Calculations on Ba on Sr's site in cubic SrTiO3 in Pm-3m (with the pure elements as reservoirs) with rev-vdW-DF2 with HSE06 band edges (remark: not checked against measurements) yield a midgap formation energy of 0.25 eV and an energetically most favorable charge state, Fermi level halfway between VBM and CBM of 0.00 e.
Calculations on Na at the Sb position (NaSb) in stibnite Sb2S3 (substitutional on Wyckoff site 4c, surrounded by 6 sulfur atoms at a mean 2.84 Å, atoms taken from and returned to the pure elements) with HSE06 (remark: a lower state may be missing; not checked against measurements) yield a midgap formation energy of -1.48 eV, an energetically most favorable charge state, Fermi level halfway between VBM and CBM of -2 e, a defect formation energy of the 0 charge state for E_F at the valence band edge of -0.83 eV and a defect formation energy of the -2 charge state for E_F at the valence band edge of 0.35 eV.